Calculated properties

Ta5S8 [C2/m, monoclinic] (at 6 GPa) was studied in r2SCAN+D3(BJ), where its maximum first-shell S–neighbour separation r_max equals 2.511 Å and its volumetric strain equals -5.997 %.